DFT results

With SevenNet-0 (machine-learned potential), we obtain for Ba2SrSb2(10-11) surface (P-3m1, trigonal) (12.3 Å thick) a surface formation energy of 0.31 J/m². With DFT (r2SCAN), we obtain for Fr4RbBr5(100) surface (Immm, orthorhombic) (10.2 Å thick) a surface formation energy of 0.18 J/m². Calculations on the (010) surface of InGaAlP3 (Cc) (11.9 Å film) with PET-OMat-S+D3(BJ) (machine-learned potential) yield a surface formation energy of 1.02 J/m². With PBEsol+SOC, we obtain for CoPt3Ni2(010) surface (Cmmm, orthorhombic) (5.7 Å thick) a surface formation energy of 2.54 J/m². Calculations on LaNb2O6(110) surface (C2/m, monoclinic) (3.7 Å thick) with DFT (PBEsol) yield a surface formation energy of 0.78 J/m². Calculations on the (110) surface of Ti3W2Zn (P4/mmm) (9.0 Å film) with PET-OMat-S (machine-learned potential) yield a surface formation energy of 2.00 J/m². Calculations on Mn3Fe4(001) surface (I4/mmm, tetragonal) (9.8 Å thick) with MEAM (force field) yield a surface formation energy of 1.87 J/m². With SevenNet-l3i5 (machine-learned potential), we obtain for LiLaSn2(100) surface (Cmcm, orthorhombic) (11.3 Å thick) a surface formation energy of 0.50 J/m². Calculations on Y6AlSb2(10-10) surface (P-62m, hexagonal) (21.2 Å thick) with PET-OMAD-S (machine-learned potential) yield a surface formation energy of 0.85 J/m². Calculations on the (0001) surface of Pt3In (P63/mmc) (11.5 Å film) with DFT (r2SCAN) yield a surface formation energy of 1.43 J/m². Calculations on IrPt(001) surface (I4_1/amd, tetragonal) (15.5 Å thick) with hybrid DFT (HSE06) (remark: doubtful: it includes the strain energy of another functional's geometry) yield a surface formation energy of 2.74 J/m². With PET-OMat-S (machine-learned potential), we obtain for Mg4GaSn5(110) surface (P4/mmm, tetragonal) (9.4 Å thick) a surface formation energy of 0.44 J/m². With MACE-MPA-0 (machine-learned potential), we obtain for NbRu6Al5(001) surface (Immm, orthorhombic) (6.4 Å thick) a surface formation energy of 2.20 J/m². With r2SCAN+rVV10, we obtain for the (100) surface of Zr2Co2Al (P4/mbm) (6.9 Å film) a surface formation energy of 2.39 J/m². Calculations on the (110) surface of MgPd5Al4 (P4/mmm) (6.4 Å film) with PET-MAD-S 1.6 (machine-learned potential) yield a surface formation energy of 1.33 J/m². With DFT (r2SCAN), we obtain for the (10-10) surface of Sc2Ni3Zn (P63/mmc) (8.6 Å film) a surface formation energy of 1.87 J/m².